Simulation summary

Q: What does r²SCAN+rVV10 give for tetragonal Ni5AsSe2 (space group I4/mmm, #139) (remark: metallic, and in good metals electrons carry most of the heat)?
A: The bulk over shear modulus is 1.83, the longitudinal sound speed is 3.55 km/s, the transverse sound speed is 2.00 km/s, the mean sound speed is 2.22 km/s, the Debye temperature is 272 K and the minimum lattice thermal conductivity is 0.71 W/(m K).

Q: What does r²SCAN+U give for triclinic K2Fe(SO4)2·2H2O (space group P-1, #2)?
A: The bulk over shear modulus is 2.04, the longitudinal sound speed is 4.69 km/s, the transverse sound speed is 2.55 km/s, the mean sound speed is 2.85 km/s, the Debye temperature is 373 K and the minimum lattice thermal conductivity is 1.1 W/(m K).